Calculated properties

According to r2SCAN+rVV10, LiPd2Sb [#225] has a net magnetization of 0.00 μ_B/atom.
At the r²SCAN level, Li2ZnF4 [#12] shows a net magnetization of 0.00 μ_B/atom.